DFT results

TiN(111) surface with every next-layer N site occupied by NH, reaction N-H* + TiF4 → N-TiF3* + HF (first ligand exchange), 0.93 nm² supercell / r2SCAN+rVV10 (remark: not checked against measurements) / net reaction energy including product desorption, from separated reactants to separated products: -0.35 eV / reaction energy from separated reactants to adsorbed products, before desorption: -0.72 eV / ΔE_des of the gaseous product: 0.37 eV